tetragonal Ru2Al3 (space group I4/mmm, tetragonal) by r2SCAN => density of states N(E) averaged over approximately EF ± 0.2 eV 0.239 states/eV per atom